We ran HSE06 ΔSCF on r2SCAN+rVV10 geometries on a Si atom (bonded to 3 H and N) of intact adsorbed SiH3(NiPr2) on dried a-SiO₂ slab with a free OH coverage of 1.4 nm⁻² and strained Si exposed at the surface (adsorption density 0.69 nm⁻²) (remark: not checked against measurements; one small patch, and a learned potential made the glass; the surface is metastable, as it has a lower form; at best metastable, as a reacted form is lower) and found that its core-level Si 2p3/2 binding-energy shift (relative to Si bonded to 3 H and N in gaseous SiH3(NiPr2)) is 0.96 eV.